{"compound": "ScZr4N4 (001) surface", "space_group": "I4/m", "system": "9.1-Å-thick slab", "method": "PBEsol", "specific surface energy [J/m^2]": 1.62}
{"compound": "Nb5Pt4Cu (110) surface", "space_group": "P4/mmm", "system": "3.9-Å-thick slab", "method": "HSE06", "remark": "doubtful", "electronic density of states near the Fermi level (within about 0.2 eV) [states/eV per atom]": 0.842}
{"compound": "TaW2Mo", "space_group": "Imm2", "system": "(010) surface, 6.7 Å film", "method": "r2SCAN+SOC", "remark": "doubtful", "electronic density of states near the Fermi level (within about 0.2 eV) [states/eV per atom]": 0.863}
{"compound": "Ag4GeSb3", "space_group": "Pm-3m", "method": "PET-OMat-S (machine-learned potential)", "heat of formation [eV atom⁻¹]": 0.25}
{"compound": "Sc5Pt4Sn", "space_group": "P4/mmm", "method": "HSE06", "remark": "doubtful: it includes the strain energy of another functional's geometry", "heat of formation [eV atom⁻¹]": -1.22}
{"compound": "magnesium pyrosulfate", "space_group": "P-1", "method": "HISS", "calculated max. energy gap near EF [eV]": 9.277, "calculated electronic gap between occupied and empty levels [eV]": 9.277}
{"compound": "D019 WIr3", "system": "ruthenium incorporated on the iridium sublattice, 1 of 18 replaced", "method": "SOGGA", "remark": "doubtful: it includes the strain energy of another functional's geometry", "ΔE_sub [eV]": -0.03}
{"compound": "CdSnCl6 (11-20) surface", "space_group": "R-3", "system": "9.4-Å-thick slab", "method": "HSE12", "calculated E_gap [eV]": 2.92}